WPN3 in R3m, no. 160 was studied in r2SCAN+rVV10, where its heat of formation equals -0.18 eV per atom.